Q: What does r²SCAN give for the 193Ir Mössbauer resonance in orthorhombic RhIrZn$_{6}$ (space group Pmm2)?
A: The quadrupole splitting (QS) at the Ir site is -0.81 mm/s, the zz component of the Ir electric-field-gradient tensor in its principal axis system is -5.28 ×10²¹ V/m² and the asymmetry parameter η of the Ir EFG tensor is 0.07.

Task: estimate the r²SCAN result for the 197Au Mössbauer resonance in trigonal BaAgAu$_{2}$Ga$_{2}$ (space group P$\bar{3}$m1).
Answer: quadrupole splitting (QS) at the Au site 0.82 mm/s, zz component of the Au electric-field-gradient tensor in its principal axis system 7.77 ×10²¹ V/m² and asymmetry parameter η of the Au EFG tensor 0.00

Q: What does r²SCAN give for the 197Au Mössbauer resonance in monoclinic Mg$_{8}$AuZn$_{2}$ (space group C2/m)?
A: The quadrupole splitting (QS) at the Au site is -0.91 mm/s, the zz component of the Au electric-field-gradient tensor in its principal axis system is -8.06 ×10²¹ V/m² and the asymmetry parameter η of the Au EFG tensor is 0.63.

Task: estimate the r²SCAN result for the 197Au Mössbauer resonance in triclinic PdAuF$_{6}$ (space group P$\bar{1}$).
Answer: quadrupole splitting (QS) at the Au site -3.22 mm/s, zz component of the Au electric-field-gradient tensor in its principal axis system -30.2 ×10²¹ V/m² and asymmetry parameter η of the Au EFG tensor 0.18

Task: estimate the r²SCAN result for the 197Au Mössbauer resonance in hexagonal Ca$_{3}$Ag$_{3}$Au$_{2}$ (space group P$\bar{6}$2m).
Answer: quadrupole splitting (QS) at the Au site 2.30 mm/s, zz component of the Au electric-field-gradient tensor in its principal axis system 21.6 ×10²¹ V/m² and asymmetry parameter η of the Au EFG tensor 0.00

Task: estimate the r²SCAN result for the 197Au Mössbauer resonance in orthorhombic LaPd$_{2}$Au$_{2}$Zn (space group Cmmm).
Answer: quadrupole splitting (QS) at the Au site -2.65 mm/s, zz component of the Au electric-field-gradient tensor in its principal axis system -24.9 ×10²¹ V/m² and asymmetry parameter η of the Au EFG tensor 0.11

Q: What does r²SCAN give for the 193Ir Mössbauer spectrum of Zr2Ir2Al (space group Immm)?
A: The quadrupole splitting (QS) at the Ir site is 4.16 mm/s, the zz component of the Ir electric-field-gradient tensor in its principal axis system is 23.7 ×10²¹ V/m² and the asymmetry parameter η of the Ir EFG tensor is 0.95.

Q: What does r2SCAN+rVV10 give for the 197Au Mössbauer resonance in orthorhombic ordered K$_{2}$AuSb$_{0.5}$As$_{0.5}$ (space group Amm2)?
A: The quadrupole splitting (QS) at the Au site is -5.24 mm/s, the zz component of the Au electric-field-gradient tensor in its principal axis system is -49.4 ×10²¹ V/m² and the asymmetry parameter η of the Au EFG tensor is 0.10.

Task: estimate the r²SCAN result for the 197Au Mössbauer resonance in hexagonal TbAuGe (space group P6$_{3}$mc).
Answer: quadrupole splitting (QS) at the Au site 2.24 mm/s, zz component of the Au electric-field-gradient tensor in its principal axis system 21.2 ×10²¹ V/m² and asymmetry parameter η of the Au EFG tensor 0.00

Q: What does r²SCAN give for the 197Au Mössbauer resonance in tetragonal PdAgAu (space group I4mm)?
A: The quadrupole splitting (QS) at the Au site is 0.23 mm/s, the zz component of the Au electric-field-gradient tensor in its principal axis system is 2.17 ×10²¹ V/m² and the asymmetry parameter η of the Au EFG tensor is 0.00.

Q: What does r²SCAN give for the 193Ir Mössbauer resonance in hexagonal Zr$_{3}$Ir$_{2}$CuAl$_{3}$ (space group P$\bar{6}$2m)?
A: The quadrupole splitting (QS) at the Ir site is 6.83 mm/s, the zz component of the Ir electric-field-gradient tensor in its principal axis system is 44.3 ×10²¹ V/m² and the asymmetry parameter η of the Ir EFG tensor is 0.00.

Q: What does r2SCAN+rVV10 give for the 197Au Mössbauer resonance in orthorhombic CsAuNpTe$_{3}$ (space group Cmcm)?
A: The quadrupole splitting (QS) at the Au site is -0.57 mm/s, the zz component of the Au electric-field-gradient tensor in its principal axis system is -5.36 ×10²¹ V/m² and the asymmetry parameter η of the Au EFG tensor is 0.18.